{"formula": "NiAs-type SnAu", "case": "+2.4% (0001) biaxial strain", "xc": "PBEsol", "DOS near EF (about ±0.2 eV) [states/eV per atom]": 0.341, "average electron speed at the Fermi level [10⁵ m/s]": 11.25, "average of the two in-plane principal stresses (tension taken as positive) [GPa]": 3.483}
{"formula": "Zr2InS", "sg": "R3m", "xc": "r²SCAN", "ab-plane electron-phonon resistivity at 300 K [μΩ-cm]": 36.53, "c-axis resistivity due to electron-phonon scattering at 300 K [μΩ-cm]": 121.3, "λ": 0.518, "electronic mean free path at T = 300 K [nm]": 3.759}
{"formula": "Ba5SrB2P2O6", "sg": "P-6m2", "xc": "r²SCAN", "V/N [Å³ per atom]": 21.7}
{"formula": "Sc2Pb2STe4", "sg": "R3m, #160", "xc": "rVV10", "V/N [Å³ per atom]": 31.8}
{"formula": "Na2BaPtO4", "sg": "I-4m2", "xc": "r²SCAN", "theoretical bandgap [eV]": 0.00}
{"formula": "GaAgO2", "sg": "I-42d, #122", "xc": "HSE06", "theoretical bandgap [eV]": 1.61, "observed": "GaAgO2 (β, cristobalite type): band gap = 2.18 eV"}
{"formula": "Ba6SeTe3S2", "sg": "C2, #5", "xc": "PBEsol", "V/N [Å³ per atom]": 37.2}
{"formula": "In2Se", "sg": "P-3m1, #164", "xc": "SevenNet-0 (machine-learned potential)", "frequency of the lowest Γ-point optical mode (negative values denote imaginary frequencies) [1/cm]": 35.79}